First-principles data

the reaction C2H4* → CH2CH* + H* on Si/Ti-terminated C54-TiSi2(131) (axes a < b < c) / optB88-vdW//rev-vdW-DF2 (remark: the same calculation in rev-vdW-DF2 missed its lab check; the barrier may be too low, as DFT didn't follow the whole path) / activation barrier from the adsorbed reactant 0.87 eV / energy of the transition state relative to the gas-phase reactant -0.44 eV